First-principles data

- CaAu2 (Imma), (110) top surface, current along [1-11], single crystal with fully diffuse surfaces: r2SCAN + a Boltzmann size-effect model (remark: not checked against measurements; its bulk resistivity comes from a calculation that missed its lab check) square-wire resistivity at 295 K (5 nm wide) 51.4 μΩ cm, square-wire resistivity at 295 K (10 nm wide) 32.3 μΩ cm, square-wire resistivity at 295 K (20 nm wide) 22.7 μΩ cm
- YCoGe2 (Cmcm), averaged over orientations, single crystal with fully diffuse surfaces: r2SCAN + a Boltzmann size-effect model (remark: not checked against measurements; its bulk resistivity comes from a calculation that missed its lab check) square-wire resistivity at 295 K (5 nm wide) 71.1 μΩ cm, square-wire resistivity at 295 K (10 nm wide) 49.7 μΩ cm, square-wire resistivity at 295 K (20 nm wide) 39.2 μΩ cm, square-wire resistivity at 295 K (50 nm wide) 33.3 μΩ cm